DFT results

- gadolinium orthotantalate(010) surface (space group P2/c, No. 13), outermost layer 2 O, subsurface Gd: DFT (r2SCAN) surface energy γ 0.81 J/m^2
- SrCu4As2(10-11) surface (space group R-3m, No. 166), outermost layer Cu, subsurface As: DFT (r2SCAN) surface energy γ 0.80 J/m^2
- MoRuP(100) surface (space group Pnma, No. 62), outermost layer P, subsurface Ru: DFT (r2SCAN) surface energy γ 2.33 J/m^2
- moly disulfide(0001) surface (space group P63/mmc, No. 194), outermost layer S, subsurface Mo: r2SCAN+rVV10 surface energy γ 0.13 J/m^2
- AgSbAsO6(11-3) surface (space group C2/c, No. 15), outermost layer O, subsurface half a layer of Ag, AsO2 and O: DFT (r2SCAN) surface energy γ 0.78 J/m^2
- Cu2FeGeSe4 (space group I-42m), (101) surface, ending in half a plane of Ge over Se: DFT (r2SCAN) surface energy γ 0.63 J/m^2
- Na2CaP2O7 (space group P-1), (011) surface, ending in Ca over 2 O: DFT (r2SCAN) surface energy γ 0.70 J/m^2
- Ti2Mo2C3(100) surface (space group C2/m, No. 12), outermost layer half a layer of C, subsurface TiMo: DFT (r2SCAN) surface energy γ 3.12 J/m^2
- galena (PbS) (space group Fm-3m), (210) surface, ending in PbS over PbS: r2SCAN+rVV10 surface energy γ 0.45 J/m^2
- double perovskite Ba2CaIrO6(111) surface, outermost layer half a layer of Ca, subsurface Ba: DFT (r2SCAN) surface energy γ 1.16 J/m^2
- BaMgAu2Zn2(0001) surface (space group P-3m1, No. 164), outermost layer half a layer of Ba, subsurface AuZn: DFT (r2SCAN) surface energy γ 0.78 J/m^2
- BaCaMnTe3(001) surface (space group Cmcm, No. 63), outermost layer half a layer of Ca, subsurface Te: r2SCAN+rVV10 surface energy γ 0.59 J/m^2
- Ba3Gd4O9(0001) surface (space group R32, No. 155), outermost layer Gd, subsurface 3 O: DFT (r2SCAN) surface energy γ 1.13 J/m^2
- L12 trinickel silicide(111) surface, outermost layer Ni3Si, subsurface Ni3Si: DFT (r2SCAN) surface energy γ 2.17 J/m^2
- La3Pd4(10-11) surface (space group R-3, No. 148), outermost layer half a layer of Pd, subsurface Pd and La: DFT (r2SCAN) surface energy γ 1.07 J/m^2
- K2SrNb6Cl18(01-12) surface (space group R-3, No. 148), outermost layer K, subsurface 2 Cl: DFT (r2SCAN) surface energy γ 0.23 J/m^2
- cotunnite-type calcium dihydride(101) surface, outermost layer CaH, subsurface H: DFT (r2SCAN) surface energy γ 0.80 J/m^2
- Y3Sc3NiTe2 (space group P-62m), (10-10) surface, ending in Y over Te: DFT (r2SCAN) surface energy γ 0.81 J/m^2
- Ti2InN (space group P63/mmc), (0001) surface, ending in half a plane of In over Ti: DFT (r2SCAN) surface energy γ 1.82 J/m^2
- Ca2Pt2Ga(001) surface (space group C2/c, No. 15), outermost layer half a layer of Ga, subsurface Ca: DFT (r2SCAN) surface energy γ 1.11 J/m^2
- SrCaCo(PO4)2 (space group P-1), (01-1) surface, ending in 2 O over O: r2SCAN+U surface energy γ 0.43 J/m^2
- BiSbSe3(001) surface (space group Pnma, No. 62), outermost layer Se, subsurface Sb: r2SCAN+rVV10 surface energy γ 0.19 J/m^2
- YScZn2Sn2(10-14) surface (space group P63/mmc, No. 194), outermost layer Zn, subsurface Sn: DFT (r2SCAN) surface energy γ 1.06 J/m^2
- alpha'-distrontium silicate(001) surface, outermost layer Sr, subsurface 2 O: DFT (r2SCAN) surface energy γ 0.83 J/m^2
- trimolybdenum phosphide(101) surface (space group I-42m, No. 121), outermost layer half a layer of P, subsurface Mo: DFT (r2SCAN) surface energy γ 2.52 J/m^2
- Zr2TiSe6(20-1) surface (space group C2/m, No. 12), outermost layer 3 Se, subsurface Zr2Ti: r2SCAN+rVV10 surface energy γ 0.17 J/m^2
- CsCl-type LaCd(111) surface, outermost layer half a layer of Cd, subsurface La: DFT (r2SCAN) surface energy γ 0.91 J/m^2
- ZrCrSi2(110) surface (space group Pbam, No. 55), outermost layer 2 Si, subsurface 2 Zr: DFT (r2SCAN) surface energy γ 1.76 J/m^2
- Zn2BeO3 (space group Imm2), (110) surface, ending in half a plane of O over Zn: DFT (r2SCAN) surface energy γ 1.54 J/m^2
- titanium trialuminide(118) surface (space group I4/mmm, No. 139), outermost layer TiAl3, subsurface TiAl3: DFT (r2SCAN) surface energy γ 1.55 J/m^2
- Ba3Ru2O9(11-20) surface (space group R-3c, No. 167), outermost layer Ba3O2, subsurface O: DFT (r2SCAN) surface energy γ 0.62 J/m^2
- NiPtF6(01-12) surface (space group R-3, No. 148), outermost layer half a layer of F, subsurface 2 F and NiPt: r2SCAN+U surface energy γ 0.51 J/m^2